Simulation summary

1. HfTa₄C₅ (space group R-3m), +0.5% isotropic strain within the (0001) plane: DFT-PBEsol lattice constant a 3.178 Å, lattice constant c 38.56 Å, density 14.22 g/cm³, mean distance to the nearest neighbour 2.232 Å, shortest distance from C to its first shell of neighbours 2.220 Å, longest distance from C to its first shell of neighbours 2.282 Å
2. BaLiTeF (space group P4/nmm): PBE+D3(BJ) hole mass (harmonic mean over directions) 0.658 m_e, shear modulus (Hill average) 25.17 GPa, Young's modulus (Hill average) 63.02 GPa, elastic constant C11 83.72 GPa, elastic constant C12 22.23 GPa
3. MnFe2CoNi2 (space group P2/m): PET-OMat-S (machine-learned potential) formation energy 0.0 eV per atom
4. Lu₄AlNbO₁₀ (space group Cc), -1.2% isotropic strain within the (100) plane: DFT-PBE longest distance from Nb to its first shell of neighbours 1.865 Å, strain normal to the (100) plane 1.034 %
5. Ba₃CaAs₂O (space group P4/mmm), same cell size and shape as Ba₃CaP₂O: DFT-r2SCAN density of states within about 0.2 eV of the Fermi level 0.133 states/eV per atom
6. SiTeO₄ (space group Cmmm): DFT-PBE elastic Debye temperature 592.8 K
7. SiGe (space group R-3m): rev-vdW-DF2 bulk modulus 73 GPa
8. CSi₄ (space group C2/m): DFT-PBE density of states within about 0.2 eV of the Fermi level 0.296 states/eV per atom
9. Re₂FeCu (space group Pmm2), under uniaxial strain of -1.2% in the [001] direction: DFT-PBE longest distance from Cu to its first shell of neighbours 2.695 Å, mean transverse strain 0.382 %
10. CdSn₃S₄ (space group R-3m): DFT-PBE volume 24 Å³ per atom
11. TlBPAs (space group R3m): DFT-PBE volume 21 Å³ per atom
12. TaSSe (space group P-3m1), 25% unlike-species pairs, P-3m1 ordering: DFT-r2SCAN (remark: doubtful: it includes the strain energy of another functional's geometry) energy relative to the P63mc order -0.691 meV/atom